DFT results

We ran MACE-MPA-0+D3(BJ) (machine-learned potential) on the (0001) surface of NaMo3Se3 (P63/m) (11.2 Å film) and found that its γ_surf is 1.25 J/m².